When Al2Zn13 (R-3m) is calculated with r²SCAN, the volume is 16.6 Å³/atom.

We ran r2SCAN+rVV10 shifted to the HSE06 gap on C12H16F6N2O4V2 (P-1) and found that its refractive index at 589 nm (at 23° from a) is 1.52, its refractive index at 589 nm (at 10° from b) is 1.75 and its refractive index at 589 nm (at 46° from c) is 1.99.

We ran r2SCAN+rVV10 shifted to the HSE06 gap on NbSe2Cl2 (P-1) and found that its refractive index at 589 nm (at 20° from c) is 2.62, its refractive index at 589 nm (at 10° from a) is 2.79 and its refractive index at 589 nm (at 28° from b) is 2.96.

We ran r²SCAN on Ra3Tl2O5Cl2 (I4/mmm) and found that its field gradient Vzz (Tl) is 12.7 ×10²¹ V/m², its field gradient's asymmetry (Tl) is 0.00, its field gradient Vzz (Cl) is 1.43 ×10²¹ V/m², its field gradient's asymmetry (Cl) is 0.00, its quadrupole coupling size (Cl) is 2.82 MHz and its highest NQR line (Cl) is 1.41 MHz.

When Ta6MoFe5 (Cmmm) is calculated with r²SCAN, the magnetisation is 0.046 T and the spin polarisation at Fermi level is 23 %.

When SrCrF4 (I4/mcm) is calculated with r2SCAN+U, the electron density of states mass is 1.2 m_e, the effective density of conduction states at 300 K is 3.4e+19 per cm³, the distance to the next conduction band of its spin is 0.22 eV, the distance to the conduction bottom of the other spin is 0.05 eV, the hole mass is 29 m_e and the hole density of states mass is 17 m_e.

We ran r2SCAN+U on NH5VSe2O7 (P21/m) and found that its magnetic moment is 0.00 μB/atom.

When the 99Ru Mössbauer spectrum of La2RuGa12 (P4/nbm) is calculated with r²SCAN, the isomer shift against Ru metal (Ru) is -0.37 mm/s and the quadrupole coupling (Ru) is -0.02 mm/s.

We ran r2SCAN+rVV10 on HgNpSnBr6 (P312) and found that its electron effective mass is 19.00 m_e.

We ran r²SCAN on PtIr2Zr (P4/mmm) and found that its formation energy is -0.90 eV/atom.

We ran HSE on Ni5Pd4Pt (P4/mmm) and found that its calculated band gap is 0.00 eV.

We ran r2SCAN+U on Cu2CaF6 (I4/mmm) and found that its formation energy is -2.61 eV/atom.